r²SCAN gives fluorite-type CoSi2 in Fm-3m an electronic density of states near the Fermi level (within about 0.2 eV) of 0.319 states/eV per atom and a Fermi velocity averaged over the Fermi surface of 7.953 10⁵ m/s.
PBE gives a substitutional Ni impurity in Ru in Fm-3m (1 in 27) an electronic density of states near the Fermi level (within about 0.4 eV) of 1.075 states/eV per atom.
optB86b-vdW predicts that the (010) face of HfK4CS6 in Imm2 (17.0 Å film) has an ionisation energy of 4.7 eV.
PBEsol predicts that the (11-20) surface of SnGe2SeTe2 in P3m1 (4.2 Å film) has an average nearest-neighbor distance of 2.696 Å, a height difference between the highest and lowest nuclei in the film of 2.337 Å and a shortest nearest-neighbor distance of 2.557 Å.
PBEsol gives the neutral Te self-interstitial in ZrSiTe in P4/nmm (24-atom cell) a maximum change in position of a host atom of 2.207 Å.
PBE predicts that LaNO4 in I41/amd has an a-axis length of 7.089 Å, a unit-cell edge length c of 6.039 Å, a crystal density of 4.748 g/cm^3, an average nearest-neighbor distance of 1.572 Å and a shortest nearest-neighbor distance of 1.394 Å.
optB86b-vdW gives the (001) surface of rock-salt LuBi in Fm-3m (9.2 Å film) an electronic density of states near the Fermi level (within about 0.2 eV) of 0.152 states/eV per atom.
PBE gives the (110) surface of FeCoB in Fmmm (3.6 Å film) an electronic density of states near the Fermi level (within about 0.2 eV) of 0.819 states/eV per atom, a spin polarization P close to the Fermi level of -42.88 % and a highest spin magnetic moment among all atomic sites of 2.423 μB.
PET-OMat-S (machine-learned potential) gives Sn2Ni2CoS2 in C2/m a bulk modulus B of 79 GPa.
WC gives Sr substituting for K (site 1 of 4) in K6BiSbS8 in Cm (8.33% Sr) (remark: doubtful) a net spin magnetic moment per cell of 0.027 μB and a highest spin magnetic moment among all atomic sites of 0.065 μB.
HSE06 predicts that alpha-AlLiO2 in R-3m has a calculated lowest direct bandgap of 8.072 eV.
PBE predicts that the (001) surface of orthorhombic InS in Pnnm (7.9 Å film) has a conduction band minimum below the vacuum level of 4.2 eV.
PBEsol gives the (11-20) face of InN (3.5 Å film) a conduction band minimum below the vacuum level of 4.4 eV. Measurements on InN (P63mc) find an electron affinity of 5.8 eV (approximate).
PBE gives a sheet of WMo2S6 in Cm (1 layer) an ionisation energy of 5.8 eV.
PBE predicts that Sn substituting for In in YScInN3 in Imm2 (1 in 9) has a ΔE_sub of 0.8 eV.
PBE0 gives ordered AlP0.5As0.5 in P-4m2 a calculated largest energy gap near the Fermi level of 2.944 eV and a calculated HOMO-LUMO gap of 2.944 eV.